TlHgF$_3$ (space group Pm-3m)
functional: MS1
onset of the high-absorption region (α ≥ 10/μm): 3.744 eV
R(589 nm): 11.07 %
optical constant n at 589 nm: 1.997
absorption index k at 589 nm: 0.000
optical constant n at 193 nm: 1.955
absorption index k at 193 nm: 0.505

CoAg$_6$Al (space group P4/mmm), +0.75% biaxial strain in the (001) plane
functional: TM
total magnetic moment per atom: 0.00 μ_B/atom